Simulation summary

crystal & space group & system & theory & substitution energy E_sub [eV] \\
\hline
AgCdVO4 & Pnma & Mg substituting for Ag, 1 in 4 & DFT-PBE & -2.98 \\